Calculated properties

## gallium phosphide, (H_i + O_P) complex, charge 0, C3v symmetry, atom: the defect's H, with 1 Ga as neighbours
r²SCAN results
remark: the cell may be too small
Einstein wavenumber ν̃_E in the stiffest direction with the remaining atoms held fixed: 2121 cm⁻¹
single-atom vibrational frequency along the axis of intermediate stiffness with all other atoms frozen: 435 cm⁻¹
Einstein wavenumber along the softest principal axis (all other atoms fixed): 431 cm⁻¹